Calculated properties

PBE0-D3(BJ) run on gaseous Ti(NMe2)4(NH3) finished: minimum Ti-N distance from the central atom to a ligand = 1.885 Å, largest Ti-N separation between central Ti and a ligand N = 3.786 Å, intrinsic atomic orbital partial charge on the central titanium = 1.32 e, Bader charge of the central Ti atom = 2.12 e
r2SCAN+rVV10 on rescaled r2SCAN geometries run on iridium dioxide (IrO2) (P42/mnm, No. 136) finished: E_form = -0.9 eV per atom; vs experiment: formation enthalpy = -241.5 kJ/mol, or -0.8343 eV/atom (298 K)
LAK on r2SCAN geometries run on amorphous InGaZnO4 of low density (4.75 g/cm³), Ga atom (neighbours O at 1.80, 1.81 and 1.91 Å; nearest metal Ga at 2.97 Å; 1.84 Å from the defect) with the most spin in its sphere at an O vacancy (charge +1; the missing O was bonded to 1 In and 2 Ga; nearest metals In at 1.7 Å, Ga at 1.8 Å, Ga at 2.3 Å, Ga at 3.2 Å and Ga at 3.6 Å) (remark: not checked against measurements; a learned potential made the glass; the isotropic part lacks core polarization; this form is never the stable one in HSE06) finished: A_iso(⁶⁹Ga) = 1201 MHz, ⁶⁹Ga principal hyperfine coupling (smallest in magnitude) = 1142 MHz, principal ⁶⁹Ga hyperfine coupling constant of intermediate magnitude = 1144 MHz, principal ⁶⁹Ga hyperfine coupling constant of largest magnitude = 1316 MHz
r2SCAN-D4//PBE0-D3(BJ) run on the gas-phase reaction ZrI4 + HF → ZrFI3 + HI (remark: not checked against measurements) finished: reaction enthalpy ΔH_r at T = 298 K = -34.8 kJ/mol
r2SCAN + one-dimensional multiphonon theory with HSE06 coupling run on α-quartz silicon dioxide (P3221, No. 154), nitrogen at an interstitial site, net magnetization 0 μB (q = +1), 1 μB (q = 0) (remark: depends on where the coupling is taken; such values missed their lab check badly, and real capture can be far faster) finished: direct MPE hole capture cross section at room temperature (initial charge 0) = 1.7e-15 cm²
HSE06 (partly with r2SCAN force constants) + T-matrix and Boltzmann transport run on cubic boron arsenide (F-43m, No. 216), yttrium substituting for boron, 1×10²⁰ cm⁻³ neutral defects, yttrium relaxed off-site into a vacancy–interstitial-like configuration (remark: the same calculation in r2SCAN missed its lab check; from a small supercell, whose images affect the defect strongly) finished: phononic thermal conductivity k_ph at 200 K = 131 W/m-K, phononic thermal conductivity k_ph at 400 K = 82.2 W/m-K, phononic thermal conductivity k_ph at 600 K = 66.7 W/m-K
harmonic transition-state theory on RPBE//rev-vdW-DF2 run on elementary step Co(CO)(NO)* → Co(NO)* + CO* on CoSi2(110) with mixed Co/Si termination (remark: the surface itself rearranges; the saddle is mainly another motion than the bond's breaking) finished: log₁₀ of the forward rate constant k_f (s⁻¹) at 200 °C = 10.1, log₁₀ of the forward rate constant k_f (s⁻¹) at 300 °C = 10.5, log₁₀ of the forward rate constant k_f (s⁻¹) at 400 °C = 10.8, log10 of the reverse reaction rate per site in s⁻¹ at unit coverages and 300 °C = 4.6
PBE0-D3(BJ)//ωB97X-D3(BJ) run on gas-phase reaction SiH2Cl2 + CH3CH(CH3)OH → SiHCl2OCH(CH3)2 + H2 (remark: the same calculation in ωB97M-V missed its lab check on activation energies) finished: enthalpy barrier at 298 K with respect to the free reactants on the singlet potential energy surface = 93.8 kJ/mol